DFT results

monoclinic HfO2 [P21/c], Y on Hf's site next to Y on Hf's site, charge -1, spin 1/2, about C1 symmetry, nucleus: Y with 7 O at 2.17 to 2.34 Å, part of the defect, 2.33 Å from the atom with the most spin; r2SCAN on HSE06 geometries (remark: a lower, rearranged state exists); N↑ − N↓ in the atom's Voronoi cell -0.006 electrons